Simulation summary

alpha-V2O5 (Pmmn), Mo on V's site by r2SCAN+rVV10 with HSE06 band edges (remark: further charges may be stable) -> unpaired electron number in the q = +1 state 0.00, unpaired electron number in the q = 0 state 1